Calculated properties

the surface step cyclo[CH(SiCl2)CHCHCHCH]* → (Cp)* + SiCl2* on the Si-terminated C54-TiSi2(111) surface was studied in rev-vdW-DF2 (remark: not checked against measurements; the surface itself rearranges), where its reaction energy with each species adsorbed separately equals -0.09 eV.